Relaxed structures from a DFT study of Sn on Hf's site next to W on Hf's site in HfO2 (P21/c)

They can include metastable forms, forms that only their symmetry keeps from distorting, and reference structures, such as a clean host or a free molecule. Many lattices were held, and may come from another functional. Learned potentials proposed many of the starting structures, and made any amorphous part.

A supercell with the defect (46 Hf, 96 O, 1 Sn and 1 W atoms, net moment 2 μB), relaxed in HSE06:
144
Lattice="-4.2489 10.3633 -5.2169 4.2489 10.3633 5.2169 11.0918 -5.1816 -5.2374" pbc="T T T"
Sn 7.765 5.379 -8.877
O 6.21 6.535 -7.912
O 6.66 3.854 -7.726
O 6.677 9.018 -7.737
O 8.479 0.877 -7.05
O 3.373 6.061 -7.036
O 8.5 6.084 -7.039
O 8.482 11.245 -7.047
Hf 5.101 10.125 -6.76
Hf 5.085 4.972 -6.748
Hf 7.313 2.375 -6.312
Hf 2.192 7.559 -6.306
W 7.284 7.55 -6.294
O 8.967 8.639 -6.055
O 9.016 -1.705 -6.03
O 3.91 3.464 -6.029
O 9.022 3.466 -6.028
O -1.208 8.65 -6.015
O 3.9 8.654 -6.017
O 10.817 -3.892 -5.367
O 10.85 1.262 -5.354
O 10.854 6.447 -5.35
O 10.853 11.634 -5.354
O 5.743 1.255 -5.343
O 0.626 6.438 -5.338
O 5.725 6.448 -5.343
O 0.628 11.615 -5.339
O 5.746 11.609 -5.344
O 6.213 3.926 -5.116
O 1.104 9.104 -5.107
O 6.243 9.087 -5.137
O 8.036 6.884 -4.504
O 8.052 1.716 -4.432
O 2.937 6.896 -4.423
O -2.194 12.063 -4.44
O 2.939 12.078 -4.429
O 8.053 12.086 -4.431
Hf 9.785 -2.375 -4.153
Hf 9.757 7.986 -4.166
Hf 4.65 2.8 -4.145
Hf 9.767 2.806 -4.15
Hf -0.463 7.989 -4.136
Hf 4.653 7.986 -4.149
Hf -0.48 13.155 -4.136
Hf 4.652 13.172 -4.146
Hf 9.765 13.182 -4.149
Hf 6.881 0.213 -3.698
Hf 11.987 0.212 -3.714
Hf 1.759 5.396 -3.698
Hf 6.867 5.39 -3.71
Hf 11.988 5.403 -3.711
Hf 1.76 10.577 -3.699
Hf 6.877 10.578 -3.711
Hf 11.979 10.585 -3.712
Hf 6.878 15.768 -3.705
O 8.6 -0.877 -3.419
O 3.472 4.3 -3.412
O 8.588 4.309 -3.425
O -1.618 9.489 -3.394
O 3.475 9.489 -3.414
O 8.584 9.477 -3.425
O 3.47 14.667 -3.412
O 8.596 14.682 -3.418
O 5.311 1.332 -2.732
O 10.425 1.331 -2.739
O 0.194 6.515 -2.728
O 5.305 6.51 -2.734
O 10.409 6.523 -2.749
O 0.203 11.698 -2.725
O 5.31 11.697 -2.736
O 10.417 11.706 -2.738
O 5.309 16.879 -2.733
O 5.783 -1.335 -2.504
O 0.662 3.846 -2.506
O 5.787 3.847 -2.505
O 10.897 3.849 -2.509
O 0.667 9.031 -2.493
O 5.786 9.027 -2.514
O 10.896 9.033 -2.514
O 0.666 14.209 -2.495
O 5.786 14.213 -2.507
O 7.631 6.077 -1.851
O 2.505 0.876 -1.829
O 7.628 0.872 -1.822
O 2.499 6.048 -1.812
O 12.718 6.057 -1.828
O 2.506 11.24 -1.813
O 7.619 11.237 -1.831
O 2.504 16.428 -1.82
Hf 4.215 -0.216 -1.532
Hf -0.897 4.968 -1.529
Hf 4.213 4.955 -1.527
Hf 9.334 4.969 -1.543
Hf 4.219 10.146 -1.535
Hf 9.332 10.147 -1.539
Hf -0.891 10.159 -1.508
Hf -0.912 15.325 -1.531
Hf 4.219 15.332 -1.536
Hf 1.315 2.365 -1.091
Hf 6.446 2.368 -1.092
Hf 11.557 2.376 -1.098
Hf 1.327 7.556 -1.086
Hf 6.438 7.554 -1.095
Hf 11.556 7.566 -1.095
Hf 1.329 12.74 -1.092
Hf 6.442 12.737 -1.098
Hf 1.33 17.921 -1.086
O 3.033 3.453 -0.8
O 8.154 3.474 -0.809
O 13.284 3.463 -0.818
O 3.043 8.645 -0.804
O 8.151 8.651 -0.808
O 3.035 13.838 -0.803
O 4.874 6.434 -0.121
O 9.992 6.439 -0.13
O 4.873 11.621 -0.125
O 0.239 3.937 0.105
O 5.343 3.917 0.109
O 10.47 3.925 0.101
O 0.24 9.112 0.119
O 5.352 9.103 0.107
O 10.464 9.106 0.102
O 0.2 14.293 0.108
O 5.352 14.288 0.102
O 0.242 19.522 0.139
O 2.068 6.903 0.798
O 7.188 6.885 0.779
O 12.302 6.905 0.789
O 2.066 12.088 0.797
O 7.187 12.072 0.781
O 2.068 17.265 0.797
Hf 3.78 7.99 1.084
Hf 8.896 7.987 1.071
Hf 3.784 13.175 1.076
Hf 5.999 5.392 1.518
Hf 6.007 10.577 1.517
O 2.616 4.315 1.802
O 2.61 9.498 1.807
O 7.717 9.48 1.804
O 2.6 14.673 1.804
O 4.437 6.512 2.492
O 4.439 11.697 2.485
O 4.914 9.029 2.729
Hf 3.351 10.165 3.697
